Computed values

InGaZnO4 (amorphous), Zn atom (bonded to 4 O; 3.34 Å from the defect) at interstitial H (charge -1; as a hydroxyl; nearest metals Ga at 2.4 Å, Zn at 2.6 Å, In at 2.8 Å, Ga at 3.1 Å and Zn at 3.3 Å)
functional: DFT-r2SCAN
remark: such values missed their lab check; a learned potential made the glass; metals trap two of the electrons, and in HSE06 such forms are almost never as stable as charge +1; includes a lasting rearrangement of the glass
electric quadrupole interaction constant C_Q(⁶⁷Zn): -27.2 MHz
EFG asymmetry parameter η: 0.66

amorphous indium gallium zinc oxide with an atomic ratio of In:Ga:Zn = 5:1:6, Zn atom (bonded to 4 O; 3.33 Å from the defect) at interstitial H (charge -1; as H on metal; nearest metals Zn at 1.7 Å, Zn at 1.7 Å, Zn at 1.8 Å, In at 2.9 Å and Zn at 3.3 Å)
functional: DFT-r2SCAN
remark: such values missed their lab check; a learned potential made the glass; usually not the lowest form at this charge; includes a lasting rearrangement of the glass; the sign means little, as η is near 1
electric quadrupole interaction constant C_Q(⁶⁷Zn): 17.2 MHz
EFG asymmetry parameter η: 0.92

amorphous indium gallium zinc oxide with an atomic ratio of In:Ga:Zn = 1:1:2, Zn atom (bonded to 3 O; to 4 O without the defect; 2.99 Å from the defect) at interstitial H (charge -1; as a hydroxyl; nearest metals Zn at 2.4 Å, Ga at 2.6 Å, Ga at 2.7 Å, Zn at 3.0 Å and Ga at 3.0 Å)
functional: DFT-r2SCAN
remark: such values missed their lab check; a learned potential made the glass; metals trap two of the electrons, and in HSE06 such forms are almost never as stable as charge +1
electric quadrupole interaction constant C_Q(⁶⁷Zn): -13.1 MHz
EFG asymmetry parameter η: 0.49

amorphous indium gallium zinc oxide with an atomic ratio of In:Ga:Zn = 2:1:1, Zn atom (bonded to 4 O; 3.64 Å from the defect) at an O vacancy (charge +2; the missing O was bonded to 3 In and 1 Zn; nearest metals Zn at 2.1 Å, In at 2.2 Å, In at 2.8 Å, In at 2.9 Å and Ga at 3.1 Å)
functional: HSE06 on r2SCAN geometries
remark: such values missed their lab check; a learned potential made the glass; includes a lasting rearrangement of the glass; the sign means little, as η is near 1
electric quadrupole interaction constant C_Q(⁶⁷Zn): -23.7 MHz

a-In-Zn-O (cation ratio In:Zn = 1:2), Zn atom (bonded to 5 O; 3.16 Å from the defect) at an O vacancy holding two H (charge +2; as one H on metal and a hydroxyl; the missing O was bonded to 2 In and 2 Zn; nearest metals Zn at 1.9 Å, In at 2.0 Å, In at 2.3 Å, Zn at 3.0 Å and Zn at 3.5 Å)
functional: DFT-r2SCAN
remark: such values missed their lab check; a learned potential made the glass
electric quadrupole interaction constant C_Q(⁶⁷Zn): -14.9 MHz
EFG asymmetry parameter η: 0.37

amorphous In-Ga-Zn oxide (In:Ga:Zn = 1:1:4), Zn atom (with a share of the trapped electrons; neighbours O at 1.96, 2.05 and 2.18 Å; nearest metal Zn at 2.57 Å; 1.5 Å from the defect) at an O vacancy (charge 0; the missing O was bonded to 1 In and 3 Zn; nearest metals Zn at 1.5 Å, Zn at 1.7 Å, In at 1.9 Å, Zn at 2.5 Å and Zn at 3.6 Å)
functional: HSE06 on r2SCAN geometries
remark: such values missed their lab check; a learned potential made the glass
electric quadrupole interaction constant C_Q(⁶⁷Zn): 29.0 MHz
EFG asymmetry parameter η: 0.62

amorphous indium gallium zinc oxide with an atomic ratio of In:Ga:Zn = 5:1:3, Zn atom (bonded to 4 O; 3.93 Å from the defect) at interstitial H (charge -1; as H on metal; nearest metals Zn at 1.7 Å, In at 1.7 Å, Zn at 2.5 Å, In at 3.1 Å and In at 3.3 Å)
functional: LAK on r2SCAN geometries
remark: such values missed their lab check; a learned potential made the glass; usually not the lowest form at this charge
electric quadrupole interaction constant C_Q(⁶⁷Zn): -24.4 MHz

amorphous indium gallium zinc oxide with an atomic ratio of In:Ga:Zn = 2:1:2, Zn atom (bonded to 4 O; to 5 O without the defect; 2.94 Å from the defect) at interstitial H (charge -1; as H on metal; nearest metals Ga at 1.6 Å, Ga at 2.1 Å, Zn at 2.9 Å, Ga at 3.2 Å and Ga at 3.2 Å)
functional: HSE06 on r2SCAN geometries
remark: such values missed their lab check; a learned potential made the glass; usually not the lowest form at this charge
electric quadrupole interaction constant C_Q(⁶⁷Zn): 14.3 MHz

amorphous indium gallium zinc oxide with an atomic ratio of In:Ga:Zn = 3:1:2, Zn atom (bonded to 4 O; 3.82 Å from the defect) at an O vacancy (charge +2; the missing O was bonded to 1 In, 2 Ga and 1 Zn; nearest metals Zn at 2.0 Å, In at 2.1 Å, Ga at 2.2 Å, Ga at 2.3 Å and In at 3.7 Å)
functional: LAK on r2SCAN geometries
remark: such values missed their lab check; a learned potential made the glass; includes a lasting rearrangement of the glass
electric quadrupole interaction constant C_Q(⁶⁷Zn): 12.7 MHz

amorphous indium gallium zinc oxide with an atomic ratio of In:Ga:Zn = 2:2:1, Zn atom (bonded to 4 O at 1.92 to 2.02 Å), quenched sample no. 8, free of defects
functional: r2SCAN with semicore states
remark: such values missed their lab check; a learned potential made the glass
electric quadrupole interaction constant C_Q(⁶⁷Zn): 16.3 MHz

a-In-Zn-O (cation ratio In:Zn = 1:5), Zn atom (bonded to 4 O; 3.42 Å from the defect) at interstitial H (charge -1; as H on metal; nearest metals Zn at 1.6 Å, In at 2.1 Å, Zn at 2.6 Å, Zn at 3.2 Å and Zn at 3.2 Å)
functional: DFT-r2SCAN
remark: such values missed their lab check; a learned potential made the glass; usually not the lowest form at this charge
electric quadrupole interaction constant C_Q(⁶⁷Zn): 17.2 MHz
EFG asymmetry parameter η: 0.88

a-Ga-Zn-O (cation ratio Ga:Zn = 1:2), Zn atom (bonded to 4 O; 3.59 Å from the defect) at an O vacancy holding two H (charge +2; as one H on metal and a hydroxyl; the missing O was bonded to 1 Ga and 3 Zn; nearest metals Ga at 1.9 Å, Zn at 1.9 Å, Zn at 2.1 Å, Zn at 2.8 Å and Zn at 3.3 Å)
functional: DFT-r2SCAN
remark: such values missed their lab check; a learned potential made the glass
electric quadrupole interaction constant C_Q(⁶⁷Zn): 27.7 MHz
EFG asymmetry parameter η: 0.62